[PET-OMAD-S (machine-learned potential)] Cd₃Hg₄STe₆ (R3m): V/N = 33 Å³/atom
[GGA-PBEsol] CdHfRh₄Zn₂ (P4/mmm): V/N = 15 Å³/atom
[r2SCANh] Rb₂PdO₂ (Immm): calculated E_g (direct) = 2.750 eV
[GGA-PBEsol] Ti₅Al (Cmmm): V/N = 16 Å³/atom
[GGA-PBEsol] Ta4Ni (I4/m): V/N = 16 Å³/atom
[HSE] BaSrLi₂P₂ (P3̄m1): calculated VBM–CBM gap = 1.7 eV
[HSE06+BSE] C₁₀H₁₂N₂S₄ (P1̄): lowest direct exciton binding energy = 1.905 eV, energy of the first bright exciton = 3.084 eV
[LAK] CaMgNiGa2 (P4/mmm), at 3 GPa: calculated VBM–CBM gap = 0.0 eV
[HSE] Pb₂CrWO₆ (Fm3̄m), +0.8% strain applied along the [110] axis: calculated VBM–CBM gap = 0.0 eV
[r2SCAN+D3(BJ)] CH₄Sb₂Te (P2₁2₁2), under an applied pressure of 0.5 GPa: volumetric mass density = 3.349 g cm⁻³, mean nearest-neighbour (NN) spacing = 1.790 Å, mean distance between the antimony site and the 2 closest atoms = 1.725 Å
[r2SCAN+rVV10] iron tribromide (FeBr₃) (R3̄), under an applied pressure of 2 GPa: calculated VBM–CBM gap = 1.0 eV
[GGA-PBEsol] CsRbBrI (P4/mmm), -1% strain applied along the [100] axis (remark: without LO-TO splitting): maximum zone-center phonon frequency (no LO-TO splitting) = 86 cm⁻¹
[HSE12] MgV₂O₅ (Cmcm), +2.4% strain applied along the [001] axis: maximum spin magnetic moment on a single atom = 1.040 μB
[EAM (force field)] Cu₃Ag (Pmm2): bulk modulus = 114 GPa
[r2SCAN50] LiNCO (Pm): calculated VBM–CBM gap = 8.5 eV
[GGA-PBEsol] In₈NAs₄Sb₃ (R3m): calculated VBM–CBM gap = 0.0 eV
[GGA-PBEsol] Cs₃VTe₄ (I4̄3m): hole effective mass m_h* harmonically averaged over directions = 0.946 mₑ, second-order elastic constant C11 = 26.18 GPa, second-order elastic constant C12 = 3.57 GPa, second-order elastic constant C44 = -4.25 GPa
[MGGAC] Mg₃Cd₂ZnTe₆ (P3m1): hole effective mass m_h* harmonically averaged over directions = 0.499 mₑ
[GGA-PBEsol] AuCuFe₂O₄ (P6̄m2), ε_biax = +2.4% in the (0001) plane, all other strains zero (remark: doubtful: it relaxed to a cell whose proportions differ from the given one's by over 8%): average DOS within approximately ±0.2 eV of the Fermi level = 0.928 states/eV per atom, spin polarization near E_F = -89.49 %, maximum spin magnetic moment on a single atom = 1.024 μB, E_strain = 13.07 meV/atom, direction-averaged in-plane stress σ_ip (positive for tension) = 8.391 GPa
[r²SCAN] Ti₅SnSi₂ (I4/mcm): volumetric mass density = 5.180 g cm⁻³, mean nearest-neighbour (NN) spacing = 2.592 Å, lattice constant a = 6.668 Å, unit-cell parameter c = 11.95 Å, mean distance between the tin site and the 10 closest atoms = 2.843 Å
[HSEsol] VSn₂PtSe₈ (P3m1), -1.6% strain applied along the [0001] axis: calculated VBM–CBM gap = 0.0 eV
[r²SCAN] Ru₂IrO₆ (P3̄m1), ε_biax = +1.6% in the (0001) plane, all other strains zero (remark: doubtful): E_strain = 10.20 meV/atom
[r²SCAN] MoCo5Si4 (P4/mmm): magnetization M = 0.4 μB/atom
[SG4] molybdenum oxide dibromide (MoOBr₂) (C2/m), (100) biaxial strain, ε = +2.4%: average DOS within approximately ±0.2 eV of the Fermi level = 0.418 states/eV per atom